compound  method  remark  log10 rate constant (cm3 molecule-1 s-1, 100 °C, high-P limit)  log10 rate constant (cm3 molecule-1 s-1, 200 °C, high-P limit)  log10 rate constant (cm3 molecule-1 s-1, 300 °C, high-P limit)  log10 rate constant (cm3 molecule-1 s-1, 400 °C, high-P limit)
oxidative addition Ru(CO)4(g) + CH3CH2I(g) → Ru(C2H5)I(CO)4(g)  transition-state theory with Eckart tunneling on PBE0-D3(BJ)//ωB97X-D3(BJ)  the same calculation in ωB97M-V missed its lab check on rates; may be far slower at low pressure; backside and radical paths weren't searched  -22.4  -20.9  -19.9  -19.2